DFT results

crystal, case, method, remark, result
PdAl in amorphous form, "melt-quench model, fixed atomic positions", r2SCAN + Kubo-Greenwood on PBEsol geometries, this method missed its lab check on glasses; a learned potential made the glass, resistivity at 0 K 103 uOhm cm
F_ad on free-standing ML SnO, -, hybrid DFT (HSE06), -, ground-state charge for electron chemical potential at midgap -1 e; maximum stable defect charge q_max 1 e; most negative thermodynamically stable charge -1 e
amorphous InGaZnO4 with a low mass density of 5.24 g cm⁻³, "In atom (bonded to 5 O; 3.95 Å from the defect) at an O vacancy (charge 0; the missing O was bonded to 2 Ga and 1 Zn; nearest metals Zn at 1.5 Å, Ga at 1.5 Å, Ga at 2.6 Å, In at 3.3 Å and In at 3.8 Å)", DFT (r2SCAN), not checked against measurements; a learned potential made the glass; includes a lasting rearrangement of the glass; with the core hole its sign may differ, "initial-state In 1s core-level shift (CLS) from the mean In binding energy in the defect-free film -0.04 eV; ΔE_B(In 1s, initial state) with respect to the same site in the defect-free cell 0.07 eV"
antipolar orthorhombic (Pbca) ZrO2 with Ca on 3.12% of the cation sites and compensating vacancies on 1.56% of the O sites, "clamped to the polar phase's (111) plane at +1% biaxial strain, in its own lowest orientation, one quasi-random Zr31CaO63 cell", HSE06 on r2SCAN+rVV10 geometries, not checked against measurements, ΔE vs. polar Pca21 film -0.1 meV per formula unit
"aqueous cleavage of the Si-O bond of SiF-O at a corner of the cube Si8O12, whose other corners bear H (a cluster model of SiO2) by water", "model with 3 extra explicit waters, reacting associatively in pure water", ωB97M-V/C-PCM//B3LYP-D4, this method missed its lab check, "Gibbs free energy of the reactant complex relative to the separated reactants at 25 °C 32.1 kJ mol⁻¹; ΔG of TS1 for Si-O bond formation at 25 °C with respect to the separate reactants 54.9 kJ mol⁻¹; Gibbs free energy of the first intermediate (adduct) relative to the separated reactants at 25 °C 24.1 kJ mol⁻¹; Gibbs free energy change from the separated reactants to the second intermediate, an adduct, at 25 °C 42.5 kJ mol⁻¹; relative Gibbs energy of TS3 (Si-O scission and H transfer, 25 °C, separated reactants = 0) 67.8 kJ mol⁻¹; free energy of the product complex with respect to the isolated reactants at 25 °C 20.8 kJ mol⁻¹"
reaction cyclo[CH(SiCl)CHCHCHCH]* → cyclo[CH(Si)CHCHCHCH]* + Cl* on Si-terminated CoSi2(111), -, harmonic transition-state theory on rev-vdW-DF2, this method missed its lab check on barriers, log10 of the forward rate coefficient in s⁻¹ at 200 °C 6.9; log10 of the forward rate coefficient in s⁻¹ at 300 °C 8.3; log10 of the forward rate coefficient in s⁻¹ at 400 °C 9.3; base-10 logarithm of the per-site reverse rate constant in s⁻¹ at 300 °C and unit coverages 7.4
C54-TiSi2, phosphorus substituting for silicon (P(Si)), DFT-PBEsol, not checked against measurements, "P_min, lowest principal value of the elastic dipole tensor P_ij (P > 0 for expansion) -3.1 eV; P_2, elastic dipole tensor eigenvalue with P_1 ≤ P_2 ≤ P_3 (positive for expansion) -1.3 eV; highest principal component of the elastic dipole tensor, P_max (positive for expansion of the host) -1.2 eV"
one Mn atom on free-standing monolayer 1H-MoSe2 with a vacancy of one Mo and all its six Se neighbours, "where it lands, in a periodic sheet of 74 atoms", r2SCAN+rVV10, -, E_HOMO vs. vacuum level on the side with the atom -5.40 eV; LUMO energy referenced to vacuum at the atom-bearing face -5.17 eV
Ge, "oxygen–oxygen complex (O(i)–O(i)), at the measured lattice, charge 0, Cs symmetry, local vibrational mode: the highest of 4, shared by the defect's O and O", RPBE, -, "harmonic vibrational frequency (64-site supercell, single k-point) 726 cm-1"
Sb in place of one Si atom 0.4 Å below the Si-terminated NbSi2(10-12) surface, -, rev-vdW-DF2, -, vertical position of Sb above the clean surface's outermost atoms 0.09 Å; deviation of the antimony atom from the regular lattice position 0.48 Å; r(Sb–nearest Si) 2.80 Å; r(Sb–nearest Nb) 2.90 Å; QTAIM charge of Sb -0.29 e; maximum displacement of the host atoms 0.04 Å
wurtzite GaN co-doped with Sr (12.5% of cation sites) and Zr (12.5% of cation sites), "no applied stress, one SQS realization with cell contents Ga36Sr6Zr6N48", DFT (LDA), not checked against measurements, k_t² 3.4 %
reaction (Cp)* → cyclo[CCHCHCHCH]* + H* on Ru/Si-terminated CsCl-type RuSi(110), -, optB88-vdW//rev-vdW-DF2, "the same calculation in rev-vdW-DF2 missed its lab check; the barrier may be too low, as DFT didn't follow the whole path", forward activation barrier from the adsorbed reactant 1.15 eV
r-TiAl2, -, rev-vdW-DF2, -, ω_max (no LO–TO splitting) 386 cm-1; E_ZPE 0.047 eV atom⁻¹; lattice vibrational entropy at T = 298 K per mol of formula units 68.0 J/(mol K)
the aqueous oxidation of the Si-H bond of Si(NH2)3-H (a cluster model of hydrogen-rich nitride or polysilazane) by H2O2, "3 further explicit waters, etchant at 1 mol/L, multistep oxidation", r2SCAN-D4/SMD//B3LYP-D4, "this method missed its lab check; probably overstates the barrier, as another protonated group would leave first", Gibbs free energy barrier at 25 °C (largest rise from the reactants or any preceding minimum) 58.8 kJ mol⁻¹; log10 of the Eyring rate constant per bond (s⁻¹) at 25 °C and 1 M etchant 2.5
[TaF(OH)5]⁻(aq), "octahedral structure, 2S + 1 = 1", ωB97M-V/SMD//B3LYP-D4 with no outer waters, -, Ta partial atomic charge (IAO) 2.02 e; IAO atomic charge of the fluorine ligand -0.60 e; mean partial charge per coordinated hydroxide in the intrinsic atomic orbital basis -0.48 e; most positive H atomic charge (IAO) 0.401 e
wurtzite AlN doped with 12.5% B on the cation sites, "0 GPa, one Al42B6N48 quasirandom supercell, lowest of the unconstrained ferroelectric switching paths found, 48 formula units", r2SCAN+rVV10, not checked against measurements, switching barrier E_b 81.6 meV per formula unit